Calculated properties

[DFT-PBE] rhombohedral ordered Si0.5Ge0.5 (R3m): lowest optical phonon at the zone centre (negative if imaginary) = 87.71 cm⁻¹